YReB4 (Pbam) (r2SCAN structure, axes c < a < b) was studied in r2SCAN + spin-orbit coupling, where its specific Sharvin conductance, (111) plane equals 0.261 ×10¹⁵ S/m².
the gas-phase dissociation TaF4(NHtBu) → TaF3(NHtBu) + F was studied in r2SCAN-D4//ωB97X-D3(BJ) (remark: not checked against measurements), where its bond cleavage energy at 0 K equals 6.24 eV.
Si_i-Sn_Si in Si (charge +1, spin 1/2, about Cs symmetry, nucleus: Si with 4 Si at 2.38 to 2.39 Å, 2.77 Å from the atom with the most spin) was studied in r2SCAN on HSE06 geometries (remark: this charge is never the stable one; the isotropic part lacks core polarization), where its ²⁹Si isotropic hyperfine coupling constant equals -105 MHz and its anisotropic ²⁹Si hyperfine constant b (A∥ = a + 2b) equals 0.81 MHz.
A surface Ti atom (bonded to H and 8 Si, and to Si of the adsorbate; 0.1 Å below the adsorbate-free surface's top heavy atom; one of 2 alike) beside reacted Si2H6 (split into 2 × SiH3 (on Si and Ti)) on bare C54-TiSi2(001) (coverage 0.64 per nm²) was studied in r2SCAN ΔSCF on r2SCAN+rVV10 geometries (remark: its lab check passed, but had no case like this; the thin slab distorts; the surface is metastable, as it has a lower form; its calibration, in a metal, may not carry over; other products may be lower), where its BE(Ti 2p3/2) relative to the Fermi edge with single-line experimental calibration equals 453.63 eV.
Within ωB97M-V//ωB97X-D3(BJ), gas-phase elimination of atomic fluorine from TaHF3⁺ yielding TaHF2⁺ (remark: not checked against measurements) is found to have a D(0 K) of 6.46 eV.
antipolar o-Hf0.5Zr0.5O2 (Pbca) with 3.12% Mg cation substitution compensated by 1.56% vacancies on the O sublattice (clamped to the polar phase's (001) plane at 0% biaxial strain, in its own lowest orientation, one quasi-random Zr16Hf15MgO63 cell) was studied in HSE06 on r2SCAN+rVV10 geometries (remark: not checked against measurements), where its total energy difference with respect to the Pca2_1 ferroelectric film equals -6.8 meV per formula unit.
Within CCSD(T)//ωB97X-D3(BJ), gaseous ZrH2Cl2 (name: dichlorodihydridozirconium) (remark: not checked against measurements) is found to have a vertical ionisation energy (VIE) of 11.19 eV, an adiabatic ionization energy (rearranged cation) of 8.48 eV, an EA (vertical) of 1.04 eV, an adiabatic electron affinity (EA_a) of 1.38 eV and a vertical photodetachment energy of the anion of 1.62 eV.
A Zn atom (bonded to 3 O; 3.21 Å from the defect) at an O vacancy holding two H (charge 0; as two H on metals; the missing O was bonded to 1 In, 1 Ga and 1 Zn; nearest metals Ga at 1.7 Å, Zn at 1.8 Å, In at 2.7 Å, Zn at 2.8 Å and In at 3.5 Å) in amorphous InGaZnO4 of low density (5.24 g/cm³) was studied in LAK on r2SCAN geometries (remark: such values missed their lab check; a learned potential made the glass), where its ⁶⁷Zn quadrupole coupling constant (C_Q) equals 53.2 MHz.